Computed values

When a pair made of a missing nitrogen atom and magnesium replacing silicon in beta-trisilicon tetranitride (3-fold Si-coordinated N site, mean distance 1.73 Å, total magnetic moment 0 μB for q = -1 and 1 μB for q = -2) is calculated with r2SCAN meta-GGA (remark: such values missed their lab check), the emission width at 0 K (hole capture at charge -2) is 0.53 eV. We ran HSE06 hybrid DFT on Ta on Hf's site in HfO2 in Pca21 (net spin 1 μB at charge -4 and 0 μB at charge -5) (remark: an unsure charge correction; such values missed their lab check) and found that its emission width at 0 K (hole capture at charge -5) is 0.45 eV. We ran HISS on Au on Si's site in diamond cubic Si in Fd-3m (net spin 2 μB at charge +1 and 1 μB at charge 0) (remark: the spin is unsure; such values missed their lab check) and found that its emission width at 0 K (electron capture at charge +1) is 0.07 eV and its emission width at 0 K (hole capture at charge 0) is 0.12 eV. We ran HISS on rhodium replacing silicon in 4H-carborundum in P63mc (hexagonal Si site, spin moment 2 μB in charge state -1 and 3 μB in charge state -2) (remark: such values missed their lab check) and found that its emission width at 0 K (hole capture at charge -2) is 0.40 eV. We ran HISS on interstitial Ir in α-quartz SiO2 in P3221 (net spin 0 μB at charge +3 and 1 μB at charge +2, in a metastable form at charge +2) (remark: a lower electronic state was found; an unsure charge correction; such values missed their lab check) and found that its emission width at 0 K (electron capture at charge +3) is 0.60 eV. When a pair made of a missing gallium atom and scandium replacing gallium in wurtzite gallium mononitride (overall spin moment 2 μB when the defect charge is +1, 3 μB when it is 0) is calculated with r2SCAN meta-GGA (remark: may be a broken-symmetry spin state; the spin is unsure; the pair isn't bound at some charges; one charge would lose its carrier to a band; such values missed their lab check), the emission width at 0 K (electron capture at charge +1) is 0.31 eV. When ruthenium replacing aluminum in corundum (aluminum(III) oxide) (overall spin moment 2 μB when the defect charge is +1, 1 μB when it is 0) is calculated with HISS (remark: such values missed their lab check), the emission width at 0 K (electron capture at charge +1) is 0.75 eV and the emission width at 0 K (hole capture at charge 0) is 0.72 eV. When Sn on In's site next to a vacancy of O in InGaZnO4 in P2/m (with its cations ordered, on the In site with 6 O neighbours at a mean 2.19 Å and the O site with 3 In + 1 Zn neighbours at a mean 2.12 Å, net spin 1 μB at charge +2 and 0 μB at charge +1) is calculated with HISS (remark: one charge is never the lowest (negative U); the pair isn't bound at some charges; such values missed their lab check), the emission width at 0 K (hole capture at charge +1) is 0.48 eV. We ran HSE06 hybrid DFT on germanium replacing nitrogen in wurtzite aluminium nitride (overall spin moment 3 μB when the defect charge is +2, 2 μB when it is +1) (remark: such values missed their lab check) and found that its emission width at 0 K (electron capture at charge +2) is 0.50 eV and its emission width at 0 K (hole capture at charge +1) is 0.48 eV.